DFT results

When Gd3Y13O24 [C2, #5] is calculated with r²SCAN, the electrons per atom (filled shells, Gd 5d) is 1.2, the band centre from the valence band top (filled shells, Gd 5d) is -2.03 eV, the electrons per atom (filled shells, Gd 4f) is 7.1, the band centre from the valence band top (filled shells, Gd 4f) is -1.75 eV, the electrons per atom (filled shells, Y 4d) is 1.2 and the band centre from the valence band top (filled shells, Y 4d) is -2.01 eV.
We ran r2SCAN+rVV10 on Tl2SnClF5 [I4mm, #107] and found that its electrons per atom (filled shells, Sn 5p) is 0.8, its band centre from the valence band top (filled shells, Sn 5p) is -4.30 eV, its electrons per atom (filled shells, Cl 3p) is 5.3, its band centre from the valence band top (filled shells, Cl 3p) is -1.44 eV, its electrons per atom (filled shells, F 2p) is 5.6 and its band centre from the valence band top (filled shells, F 2p) is -2.90 eV.
When Na5Nb2F13 [C2/m, #12] is calculated with r²SCAN, the electrons per atom (filled shells, Nb 4d) is 2.5, the band centre from the valence band top (filled shells, Nb 4d) is -5.70 eV, the electrons per atom (filled shells, F 2p) is 5.6 and the band centre from the valence band top (filled shells, F 2p) is -6.46 eV.
We ran r2SCAN+rVV10 on C7H13O8N [P1, #1] and found that its electrons per atom (filled shells, C 2p) is 2.4, its band centre from the valence band top (filled shells, C 2p) is -5.12 eV, its electrons per atom (filled shells, H 1s) is 0.6, its band centre from the valence band top (filled shells, H 1s) is -5.69 eV, its electrons per atom (filled shells, O 2p) is 4.7 and its band centre from the valence band top (filled shells, O 2p) is -3.18 eV.
When Ba2MgH6 [P-3m1] is calculated with r²SCAN, the electrons per atom (filled shells, Ba 5p) is 6.0, the band centre from the valence band top (filled shells, Ba 5p) is -11.89 eV, the electrons per atom (filled shells, H 1s) is 1.6 and the band centre from the valence band top (filled shells, H 1s) is -1.64 eV.
When K2Co(HPO3)2·2H2O [C2/m, #12] is calculated with r2SCAN+U, the electrons per atom (filled shells, K 3p) is 6.0, the band centre from the valence band top (filled shells, K 3p) is -11.98 eV, the electrons per atom (filled shells, Co 3d) is 7.2, the band centre from the valence band top (filled shells, Co 3d) is -2.14 eV, the electrons per atom (filled shells, H 1s) is 0.6 and the band centre from the valence band top (filled shells, H 1s) is -6.06 eV.
We ran r²SCAN on RaZnP2O7 [P-1, #2] and found that its electrons per atom (filled shells, Zn 3d) is 9.9, its band centre from the valence band top (filled shells, Zn 3d) is -3.93 eV, its electrons per atom (filled shells, P 3p) is 1.1, its band centre from the valence band top (filled shells, P 3p) is -5.13 eV, its electrons per atom (filled shells, O 2p) is 5.1 and its band centre from the valence band top (filled shells, O 2p) is -2.77 eV.
We ran r²SCAN on CaF2 [P-62m, #189] and found that its electrons per atom (filled shells, F 2p) is 5.8 and its band centre from the valence band top (filled shells, F 2p) is -1.13 eV.
When C8H10N4O5 [P-1, #2] is calculated with r2SCAN+rVV10, the electrons per atom (filled shells, N 2p) is 3.2 and the band centre from the valence band top (filled shells, N 2p) is -5.76 eV.
When EuBi2O4Br [P4/mmm, #123] is calculated with r²SCAN, the electrons per atom (filled shells, Eu 5d) is 1.1, the band centre from the valence band top (filled shells, Eu 5d) is -3.14 eV, the electrons per atom (filled shells, Eu 4f) is 6.2, the band centre from the valence band top (filled shells, Eu 4f) is -0.87 eV, the electrons per atom (filled shells, Bi 6s) is 1.7 and the band centre from the valence band top (filled shells, Bi 6s) is -8.49 eV.
We ran r2SCAN+U on CaCrF5 [C2/c, #15] and found that its electrons per atom (filled shells, Cr 3d) is 3.8, its band centre from the valence band top (filled shells, Cr 3d) is -2.19 eV, its electrons per atom (filled shells, F 2p) is 5.7 and its band centre from the valence band top (filled shells, F 2p) is -3.63 eV.
We ran r²SCAN on SrPtAu2In [Imm2, #44] and found that its electrons per atom (filled shells, In 5p) is 2.2 and its band centre from the Fermi level (filled shells, In 5p) is -3.57 eV.
When Sc2Pt4GaGe [Amm2] is calculated with r²SCAN, the electrons per atom (filled shells, Ga 4p) is 2.4, the band centre from the Fermi level (filled shells, Ga 4p) is -3.88 eV, the electrons per atom (filled shells, Ge 4s) is 1.5, the band centre from the Fermi level (filled shells, Ge 4s) is -9.51 eV, the electrons per atom (filled shells, Ge 4p) is 2.9 and the band centre from the Fermi level (filled shells, Ge 4p) is -4.42 eV.
When Pt6Si5 [P21/m, #11] is calculated with r²SCAN, the electrons per atom (filled shells, Pt 5d) is 9.0, the band centre from the Fermi level (filled shells, Pt 5d) is -4.53 eV, the electrons per atom (filled shells, Si 3p) is 2.7 and the band centre from the Fermi level (filled shells, Si 3p) is -4.95 eV.
We ran r²SCAN on In2SnTeO8 [Cmmm, #65] and found that its electrons per atom (filled shells, Sn 5p) is 0.9, its band centre from the valence band top (filled shells, Sn 5p) is -3.80 eV, its electrons per atom (filled shells, Te 5s) is 0.7, its band centre from the valence band top (filled shells, Te 5s) is -9.71 eV, its electrons per atom (filled shells, Te 5p) is 1.3 and its band centre from the valence band top (filled shells, Te 5p) is -5.51 eV.
When Sn2SCl2 [P21/m, #11] is calculated with r2SCAN+rVV10, the electrons per atom (filled shells, Sn 5s) is 1.8, the band centre from the valence band top (filled shells, Sn 5s) is -5.49 eV, the electrons per atom (filled shells, Sn 5p) is 1.6, the electrons per atom (filled shells, S 3p) is 4.6, the band centre from the valence band top (filled shells, S 3p) is -2.45 eV and the electrons per atom (filled shells, Cl 3p) is 5.4.